Calculated properties

Formula	Symmetry	Functional	Enthalpy of formation [eV atom⁻¹]
orthorhombic KTl₂Br₃	Immm, No. 71	r²SCAN	-1.40